DFT results

When a Hf atom (in C8H25HfN4; bonded to 4 N, and to 2 O of the surface) of reacted Hf(NMe2)4 (turned into C8H25HfN4 (with H from the slab, on Hf and O)) on amorphous HfO<sub>2</sub> with 6.7 OH groups/nm² (adsorption density 0.84 nm⁻²) is calculated with r²SCAN ΔSCF on r²SCAN+rVV10 geometries (remark: its lab check passed, but had no case like this; one small patch, and a learned potential made the glass; other products may be lower; less sure for a transition metal in a compound), the core-level Hf 4f7/2 binding-energy shift (relative to the substrate's own line) is 0.04 eV, the initial-state part of the Hf 4f7/2 shift (relative to the substrate's own line) is 0.00 eV and the final-state (screening) part of the Hf 4f7/2 shift (relative to the substrate's own line) is 0.04 eV.